At the HSE06 ΔSCF on r2SCAN geometries level, hafnium on the yttrium site in cubic Y2O3 in Ia-3, #206 (charge +1, on the Y site with 6 O at 2.25 to 2.33 Å, atom: Y with 6 O at 2.26 to 2.37 Å, 3.5 Å from the defect) (remark: such values missed their lab check, which had only other elements) shows a core-level Y 3d binding-energy shift (relative to the same site in the perfect crystal) of 0.38 eV and a core-level Y 3d binding-energy shift (relative to the mean over Y's sites in the perfect crystal) of 0.46 eV.